First-principles data

Zr<sub>2</sub>CoNiSi<sub>2</sub> (zirconium cobalt nickel silicide) (C2/m, #12); OFR2; calculated bandgap 0.00 eV